{"compound": "CsAgS3", "space_group": "C2/c", "system": "+1% biaxial strain in the (001) plane", "method": "DFT (PBEsol)", "hole eff. mass (directional harmonic avg.) [m₀]": 1.369, "strain energy [meV atom⁻¹]": 0.336, "avg. in-plane stress (+ = tension) [GPa]": 0.241}
{"compound": "C7H5As", "space_group": "No. 7", "method": "HSE06+D3", "remark": "doubtful", "hole eff. mass (directional harmonic avg.) [m₀]": 1.966}
{"compound": "Kr", "space_group": "No. 225", "system": "(111) in-plane biaxial strain of +3%, no out-of-plane cell relaxation", "method": "PBEsol+D3(BJ)+SOC", "remark": "doubtful", "hole eff. mass (directional harmonic avg.) [m₀]": 2.877}
{"compound": "SbNO", "space_group": "I212121", "method": "DFT (PBEsol)", "remark": "doubtful: two programs disagree under PBEsol", "hole eff. mass (directional harmonic avg.) [m₀]": 2.808}
{"compound": "ordered In0.5Ga0.25Al0.25N", "space_group": "No. 44", "system": "ε_biax = -1% in the (001) plane", "method": "PBEsol+D3", "hole eff. mass (directional harmonic avg.) [m₀]": 0.687}
{"compound": "Cs2HfBr5I", "space_group": "No. 107", "system": "ε_biax = +2% in the (110) plane", "method": "DFT (PBEsol)", "hole eff. mass (directional harmonic avg.) [m₀]": 0.853, "strain energy [meV atom⁻¹]": 1.261, "avg. in-plane stress (+ = tension) [GPa]": 0.287}
{"compound": "CH4N2Se", "space_group": "No. 26", "system": "at the lattice parameters of CH4N2S", "method": "PBEsol+D3(BJ)", "remark": "doubtful: a control may not isolate what it is meant to, or may not be quite as described", "hole eff. mass (directional harmonic avg.) [m₀]": 0.950}
{"compound": "BaYLiTe3", "space_group": "No. 63", "method": "AM05", "hole eff. mass (directional harmonic avg.) [m₀]": 0.357}
{"compound": "Cs6BiSbSe6", "space_group": "No. 160", "method": "DFT (r2SCAN)", "hole eff. mass (directional harmonic avg.) [m₀]": 2.354, "median energy of optical excitations [eV]": 5.654}
{"compound": "NaLi2Rh3S6", "space_group": "R-3", "system": "+0.8% uniaxial strain along [0001]", "method": "vdW-DF-cx", "hole eff. mass (directional harmonic avg.) [m₀]": 1.324}
{"compound": "Ti2Pd2GaSb", "space_group": "No. 40", "method": "DFT (r2SCAN)", "hole eff. mass (directional harmonic avg.) [m₀]": 0.930}
{"compound": "LiH3NCl", "space_group": "No. 4", "method": "OFR2", "hole eff. mass (directional harmonic avg.) [m₀]": 1.751}
{"compound": "LaAu2GaO4", "space_group": "No. 12", "method": "DFT (PBEsol)", "remark": "doubtful", "hole eff. mass (directional harmonic avg.) [m₀]": 0.596}
{"compound": "PNO2F6", "space_group": "No. 12", "method": "BLYP+D3(BJ)", "remark": "doubtful", "hole eff. mass (directional harmonic avg.) [m₀]": 7.468}
{"compound": "GeSe2", "space_group": "No. 122", "method": "LAK", "hole eff. mass (directional harmonic avg.) [m₀]": 0.539}
{"compound": "C6FI2N3O6", "space_group": "No. 5", "method": "r2SCAN+D4", "hole eff. mass (directional harmonic avg.) [m₀]": 4.333}